{"formula": "AlGaS3", "sg": "Cm", "xc": "PBE+D3(BJ)", "remark": "doubtful: it includes the strain energy of another functional's geometry", "enthalpy of formation [eV per atom]": -1.0}
{"formula": "ordered Ge0.7Si0.3", "sg": "R3m", "case": "Mn_Si center (site 2 of 3), 16.7% Mn substitution", "xc": "PBE", "unit-cell parameter a [Å]": 3.975, "cell parameter along the c axis [Å]": 47.93, "average nearest-neighbor distance at the 4-coordinate dopant site [Å]": 2.348, "ΔV_atom/V_atom [%]": -3.580}
{"formula": "ordered Ge0.5Si2.5N4", "sg": "Pm", "case": "neutral Li_i center, 28-atom cell, chemical potentials of the pure elements", "xc": "PBEsol", "E_f [eV]": 1.7}
{"formula": "LiS4ScTa", "sg": "P2/m", "xc": "PBE", "mean density of states in a window of roughly ±0.4 eV centred on EF [states/eV per atom]": 0.270}
{"formula": "CSi5Sn2", "sg": "Cm", "xc": "GFN1-xTB (tight binding)", "volume per atom [Å3/atom]": 21}
{"formula": "As2BIn", "sg": "R3m", "case": "(11-20) surface plane, 3.8 Å slab", "xc": "LDA", "valence band maximum below the vacuum level [eV]": 5.4}
{"formula": "ordered Ta0.5Nb0.5Co2", "sg": "F-43m", "case": "Ti_Ta center, 1 of 4 replaced", "xc": "PBEsol", "unit-cell parameter a [Å]": 6.626, "average nearest-neighbor distance at the 16-coordinate dopant site [Å]": 2.768, "ΔV_atom/V_atom [%]": -0.475}
{"formula": "ordered Sc0.5Ga0.5N", "sg": "P3m1", "xc": "MACE-MPA-0 (machine-learned potential)", "volume per atom [Å3/atom]": 13}
{"formula": "GeO4Ti", "sg": "Cmmm", "case": "(100) surface plane, 9.7 Å slab", "xc": "PBE", "electron affinity (EA) [eV]": 6.4}
{"formula": "Au3Cu3Ni2", "sg": "P2/m", "xc": "r²SCAN", "enthalpy of formation [eV per atom]": 0.0}
{"formula": "Mo2P4TaW", "sg": "Amm2", "case": "neutral V_Mo center (site 2 of 2), 24-atom cell, chemical potentials of the pure elements", "xc": "PET-OMat-S (machine-learned potential)", "E_f [eV]": 2.3}
{"formula": "ordered Ta0.5Nb0.5Ru", "sg": "P4/mmm", "xc": "PBEsol", "remark": "without LO-TO splitting", "highest phonon wavenumber at q = 0 (without LO–TO splitting) [cm⁻¹]": 208}